β-silicon nitride (space group P6$_{3}$/m), Mg$_{\mathrm{i}}$, net charge +2 e by DFT-PBEsol (remark: rough, as an atom is too loosely held to be harmonic) -> Mg–N bond-stretching force constant (6 nearest N neighbours) -0.7 eV/Å²